DFT results

When BaSrNiWO6 [F-43m] is calculated with r²SCAN+U, the computed smallest direct band-gap energy E_g,dir is 3.74 eV and the computed E_g^SOC is 3.57 eV.

We ran hybrid DFT (HSE06) on As1 In1 Te1 Zn1 [R3m, #160] and found that its volume is 28.8 A^3/atom.

Experimentally, TlCl (cubic, Pm-3m) has a band gap of 3.2 eV. We ran hybrid DFT (HSE06) on rock-salt thallous chloride and found that its computed energy gap is 3.03 eV.

When Er3 Si5 [P-62m, #189] is calculated with DFT (r2SCAN) (remark: 4f moments left out), the total magnetic moment per atom is 0.00 μB per atom.

When a Ca1 Cu2 Si2(112) slab [I4/mmm, #139] is calculated with DFT (r2SCAN), the WF is 4.28 eV.

When Ba3Ti2O7 [I4/mmm] is calculated with DFT (r2SCAN), the density ρ is 6.01 g/cm3, the energy relative to competing phases is 7 meV/atom and the cohesive energy is 6.28 eV per atom.

When Ni3 Rh3 Ti2 [Pmmm, #47] is calculated with DFT (r2SCAN), the total magnetic moment per atom is 0.23 μB per atom.

We ran DFT (r2SCAN) on Sb1 Sn1 Ta6 [Pm-3, #200] and found that its incompressibility is 196 GPa.

We ran DFT (r2SCAN) on Ga1 Mg2 Pt2 [Immm, #71] and found that its lowest antisite pair formation energy is 0.88 eV.

When As1 C2 Ti3 [P6₃/mmc, #194] is calculated with DFT (r2SCAN), the incompressibility is 203 GPa.

When a B2 Mn1 Mo2(210) slab [P4/mbm, #127] is calculated with DFT (r2SCAN), the surface energy per unit area is 3.23 J m⁻².

We ran hybrid DFT (HSE06) on double perovskite Ba2MgWO6 [Fm-3m] and found that its smallest HSE06 direct gap between the first and second conduction bands near the band edge (up to 5 eV) is 0.67 eV.